compound & symmetry & method & remark & net moment [μB per atom] \\
\hline
LiRhBi₂ & P3̄m1 & r²SCAN & - & 0.00 \\
Nb₄CuSi & P4/mcc & r²SCAN & - & 0.00 \\
ordered Ga₀.₇₅Al₀.₂₅P & P4̄3m & r2SCANh & - & 0.00 \\
ScCd₂ & P6/mmm & r²SCAN & - & 0.15 \\
ScMg2Pt & Fm-3m & r²SCAN & - & 0.00 \\
Y₂PtSn & P2₁/m & r²SCAN & - & 0.00 \\
TmNiGa₄ & Cmcm & r²SCAN & 4f moments left out & 0.00 \\
Zr₂Ni₃ & Cmcm & r²SCAN & - & 0.00 \\
CrIrO₄ & Cmmm & r2SCAN+U & the magnetic order is undecided & 0.27 \\
Li₃YPt₂ & C2/m & r²SCAN & - & 0.00 \\
stannite Cu₂CdSnSe₄ & - & r2SCAN+rVV10 & - & 0.00 \\
BaZnIn & Pnma & r2SCAN+rVV10 & - & 0.00 \\
Hf₂Zr₂Co₂In₅ & Pbam & r²SCAN & - & 0.00 \\
PtTh4Te4 & P4/mcc & r²SCAN & - & 0.00 \\
clinopyroxene MnGeO₃ & - & r2SCAN+U+rVV10 & - & 0.00 \\
ZrIrIn & P-62m & r2SCAN+rVV10 & the magnetic order is undecided & 0.03 \\
Y3RhGa3 & Cmcm & r²SCAN & - & 0.00 \\
LaScGa & P4/nmm & r2SCAN+rVV10 & - & 0.33 \\
La₄YTe₇ & Cm & r2SCAN+rVV10 & - & 0.00 \\
SmCu₄Ag & F4̄3m & r²SCAN & 4f moments left out & 0.00 \\
GdScO₂ & R3̄m & r²SCAN & - & 0.00 \\
B₆P & R3̄m & r2SCAN+rVV10 & - & 0.00 \\
Pr₂VO₄(AsO₄) & I4̄m2 & r²SCAN & 4f moments left out & 0.00 \\
Be16Si16BiAs15P16 & P1 & r2SCANh & - & 0.00 \\